compound & space group & system & method & remark & result \\
\hline
bare bixbyite In2O3(111) & - & reaction InCl3(NH3)* + NH3(g) → InCl3(NH3)2* at a top In atom (originally bonded to 5 O), 1.78 nm² cell & RPBE//r2SCAN+rVV10 & not checked against measurements; a state may be metastable & energy of reaction for ligand uptake -0.60 eV \\
gaseous SiMe2(OiPr) & - & name: isopropoxodimethylsilicon & CCSD(T)//ωB97X-D3(BJ) & not checked against measurements & IP_vert 7.08 eV; adiabatic ionization energy (AIE) 5.85 eV; vertical electron affinity 0.40 eV; EA_adiab 1.04 eV; VDE of the anion 1.68 eV \\
rearranged fluorinated rutile TiO$_{2}$(110) with F at terminal and bridging sites, after HF adsorption to a coverage of 1.7 nm⁻² & - & removal of one surface atom as H2O(g), in-plane supercell area: 1.15 nm2 & r2SCAN+rVV10 & not checked against measurements; a rebuilt layer, which a real surface needn't reach; an upper bound; sensitive to the slab's thickness & removal energy of the most easily removed site found, with surface species providing any ligands 1.90 eV \\
amorphous SiO$_{2}$ surface with an OH density of 4.1 nm⁻² & - & reaction O-[C3H9Si]* + AlCl3 → O-AlCl2* + [C3H9Si]Cl at a full inhibitor layer of (dimethylamino)trimethylsilane (bound by SiMe3(NMe2) + H* → SiC3H9* + C2H7N; 2.8 per nm²), less one molecule per cell,, 1.45 nm² surface unit cell, gas-phase pressure of 10 Pa & transition-state theory on rev-vdW-DF2//r2SCAN+rVV10 & not checked against measurements; one patch of a glass that a learned potential made; the slab has a lower form; with estimated vibrations & log10 of the net rate per site in s⁻¹ at 150 °C, ignoring competing reactions -5.7; log10 of the net rate per site in s⁻¹ at 250 °C, ignoring competing reactions -3.3; log10 of the net rate per site in s⁻¹ at 350 °C, ignoring competing reactions -2.9 \\
Rh & Fm$\bar{3}$m & freestanding 1.76-nm-thick (111)-oriented thin film, 8 atomic layers thick, top surface covered by an ordered fluorine overlayer at 8 atoms nm⁻², T = 300 K, current ∥ [1$\bar{2}$1] & RPBE on rescaled r2SCAN geometries & not checked against measurements & ballistic conductance per unit width 36.3 G₀/nm; ballistic electrical conductance divided by cross-section area 1.58 ×10¹⁵ S/m²; ratio of ballistic conductance per cross-sectional area to that of the bulk 0.701; fraction of bulk conductivity at the same constant scattering time 0.507 \\
gas-phase dissociative ionization e⁻ + InH2(NEtMe) → InH2 + NEtMe⁺ (rearranged) + 2 e⁻ & - & - & B2GP-PLYP-D3(BJ)//ωB97X-D3(BJ) & not checked against measurements & 0 K thermochemical threshold energy 7.92 eV \\
β-Si$_{3}$N$_{4}$ (0001) surface with NH$_{2}$ and NH densities of 6.0 and 6.0 nm⁻², respectively & - & reaction N-SiH2Cl* + H → N-SiHCl* + H2 (hydrogen abstraction by a radical; following N-H* + SiH2Cl2 → N-SiH2Cl* + HCl; the grafted Si is bonded to one NH of the surface), 1.50 nm² simulation cell & ωB97M-V//r2SCAN+rVV10 with a CCSD(T) cluster correction & not checked against measurements & reactant adsorption energy (negative if bound) 0.01 eV; energy of the separated products relative to the separated reactants -0.50 eV; reaction energy from separated reactants to adsorbed products, before desorption -0.55 eV; desorption energy E$_{des}$ (gaseous product) 0.06 eV \\
bare Ru(0001) & - & tricarbonyl(trimethylenemethane)ruthenium adsorbed on a full inhibitor layer of 1,3-dimethylimidazol-2-ylidene (bound by IMe → C5H7N2* + ½ H2; 3.8 per nm²), 1.57 nm² cell & rev-vdW-DF2//r2SCAN+rVV10 & not checked against measurements & adsorption energy of the intact molecule, negative when bound -0.45 eV \\